DFT results

[r2SCAN] MgNi2-type Zn2Ta: per-atom electron population of the occupied Ta(5d) states = 4.6, DOS-weighted average of E − EF over occupied Ta 5d states = -1.54 eV, per-atom electron population of the occupied Zn(3d) states = 9.9, DOS-weighted average of E − EF over occupied Zn 3d states = -7.44 eV